r²SCAN predicts that ZrSi2-type hafnium disilicide(001) (slab thickness = 9.1 Å) (remark: doubtful: it includes the strain energy of another functional's geometry) has a surface energy of 1.6 J/m2. GGA-PBEsol gives neutral V(Ta) (site 1 of 2) in Sr2CaTa3O9 [P4/mmm, tetragonal] (vs. pure elements, 30 atoms/cell) a formation energy of 1.4 eV. GGA-PBEsol gives InAlO3(10-10) [P63/mmc, hexagonal] (slab thickness = 5.6 Å) a surface energy of 0.9 J/m2. PBE+D3(BJ) gives BeCdSSe(11-20) [R3m, rhombohedral] (slab thickness = 7.7 Å) (remark: doubtful: it includes the strain energy of another functional's geometry) a surface energy of 0.6 J/m2. RPBE+D3 gives rock-salt magnesium monosulfide [Fm-3m, cubic] a theoretical smallest direct gap of 3.947 eV. SevenNet-0+D3(BJ) (machine-learned potential) gives a sheet of SbNbN2Cl2 [R3m] (2 layers) a cleavage energy of 0.3 J/m2. PET-OMat-S (machine-learned potential) predicts that AgCuAl(010) [Imm2, orthorhombic] (slab thickness = 6.3 Å) has a surface energy of 1.2 J/m2. PET-MAD-S 1.6 (machine-learned potential) gives neutral V(As) in trisilver arsenide [P63cm, hexagonal] (Ag-rich limit, 24-atom supercell) a formation energy of 1.0 eV. GGA-PBEsol gives Ga(Si) (next to 1 Ge, 4 Si, 3 V and 2 W) in VW3Ge2Si6 [C2/m, monoclinic] (1/18 substitution) a substitution energy of 0.7 eV. GGA-PBE predicts that Bi(Sn) (site 2 of 2) in tin monocarbide [P63mc, hexagonal] (1/16 substitution) has a theoretical widest gap near the Fermi level of 0.332 eV and a theoretical gap between filled and empty levels of 0.000 eV. PET-OMAD-S (machine-learned potential) predicts that Ge2HfSi3N8 [Pm, monoclinic] has a transverse speed of sound in a polycrystal of 3.607 km/s and an elastic Debye temperature of 526.0 K. MACE-MPA-0 (machine-learned potential) predicts that Na4PdPtAs4(100) [C2/m, monoclinic] (slab thickness = 20.4 Å) has a surface energy of 0.3 J/m2. GGA-PBEsol predicts that BaSbCl(010) [Cc, monoclinic] (slab thickness = 5.3 Å) (remark: doubtful: the gap is so narrow that the bands may be crossed or inverted) has a theoretical smallest direct gap of 0.033 eV. LDA (VWN) gives a (110)-oriented surface of white tin (elemental tin) (slab thickness = 8.4 Å) (remark: doubtful) a density of states within about 0.2 eV of the Fermi level of 0.666 states/eV per atom. LDA predicts that neutral V(K) in potassium hexahydridoplatinate(IV) [Fm-3m, cubic] (supercell size: 36 atoms) has a theoretical widest gap near the Fermi level of 3.523 eV and a theoretical gap between filled and empty levels of 0.000 eV. HSE03 gives the (100) surface of KC [Immm] (4.7 Å film) a theoretical smallest direct gap of 3.466 eV.